DFT results

Formula; Space group; Theory; Formation energy referenced to the Cmcm phases of Al2TiO5 and Ga2TiO5 [meV per atom]
monoclinic AlGa3Ti2O10; Cm, No. 8; r2SCAN; 4.124